* Al3Ni (Pnma), Ni on Al's site paired with one Al vacancy: RPBE + transition-state theory with r²SCAN vibrations (remark: the same calculation in r2SCAN missed its lab check on diffusion in compounds; its lowest form is Ni vacancy plus 2 × Ni on Al's site; a lower path may exist) lg D of the migrating defect in the [001] direction (c axis), D in cm² s⁻¹, 300 °C -11.6
* gas-phase reaction SiH(NMe2)3 + H2O → Si(NMe2)3(OH) + H2: ωB97M-V//PBE0-D3(BJ) (remark: not checked against measurements; the barrier from the reactants' complex may be much higher) ΔH^‡ at 298 K for one step, referenced to isolated reactants 140.3 kJ mol⁻¹, one-step Gibbs free energy barrier at 298 K and 1 bar relative to the separated reactants 189 kJ mol⁻¹, one-step Gibbs free energy barrier at 500 K and 1 bar relative to the separated reactants 222 kJ mol⁻¹, one-step Gibbs free energy barrier at 700 K and 1 bar relative to the separated reactants 255 kJ mol⁻¹